Task: estimate the r²SCAN, with faces that a learned potential relaxed and DFT didn't result for strontium hexafluorozirconate in No. 67.
Answer: formation energy of a 5 nm nanoparticle from MLIP-relaxed slabs (no DFT relaxation) -4.102 eV/atom

Q: What does VASP (mBJ) give for 1.15 µm of Al3InAs4, doped to 1e15 cm⁻³ (remark: an upper limit)?
A: The log10 tunneling leakage at breakdown is -20 A/cm².

Q: What does VASP (PBEsol with hybrid band edges) give for GaAs grown at 900 °C (anion share 0) with Ge at a doping level of 10^17.7 cm⁻³?
A: The base-10 logarithm of the hole concentration per cm³ is 17.60, the log10 of the compensating charge density in cm⁻³ is 14.65, the log10 of the solid solubility limit in atoms/cm³ is 20.25 and the thermodynamic supersaturation is -0.886 eV.

Q: What does r2SCAN give for Hg$_2$Zr$_5$N$_4$ in No. 166?
A: The mean specific surface energy of the Wulff polyhedron is 1.08 J/m2, the area fraction of the dominant facet family in the Wulff shape is 63 %, the flatness of the equilibrium crystal shape is 1.7, the Wulff shape elongation is 1, the ECS sphericity is 0.81 and the ΔE$_f$ (5 nm particle) is -1.304 eV/atom.

Task: estimate the PBEsol barriers and modes in the five-frequency model result for a dilute solid solution of hafnium in rhodium at 735 °C.
Answer: log10 impurity diffusivity [cm^2/s] -20.84

Q: What does r2SCAN give for the (130) BaPdH surface in No. 63?
A: The surface formation energy is 0.43 J/m2.

Task: estimate the r²SCAN+D4 result for NbIO6 in P312.
Answer: magnetization M 0.00 μB/atom

Q: What does VASP (PBEsol) give for WS$_2$ grown at 1100 °C (anion share 0.4) with Nb at a doping level of 10^20.6 cm⁻³?
A: The base-10 logarithm of the hole concentration per cm³ is 20.60, the acceptor level E$_A$ is 0.110 eV, the log10 of the solid solubility limit in atoms/cm³ is 20.71 and the thermodynamic supersaturation is -0.0786 eV.

Q: What does r2SCAN give for PaIrSi$_3$ in No. 107?
A: The volume per atom is 16.9 Å^3/atom.

Q: What does r2SCAN give for delafossite CuAlO2 in R-3m?
A: The E$_{form}$ is -2.30 eV/atom.

Q: What does optB86b-vdW give for TlBiCl6 in C2?
A: The theoretical density is 4.40 g/cm³ and the ΔE vs. competing phases is 5 meV per atom.

Q: What does r2SCAN give for ZrOsSi in No. 189?
A: The E$_{form}$ is -0.90 eV/atom.